{"formula": "Ni4MgSr3Na8F24", "sg": "P1, No. 1", "case": "element: Na", "xc": "r²SCAN+U", "average sodium binding energy [eV]": 5.48, "average potential vs. Na metal for complete Na removal [V]": 5.48, "Na-induced volumetric strain with respect to the empty framework [%]": 14.9, "ΔE vs. competing phases (all Na extracted) [meV per atom]": 70, "cathode specific energy vs. Na metal [Wh/kg]": 1012}